| Crystal | Space group | Functional | Mean distance from La to its 4 nearest neighbours [Å] |
|---|---|---|---|
| Bi3LaSc4O12 | P1, no. 1 | PBEsol | 2.427 |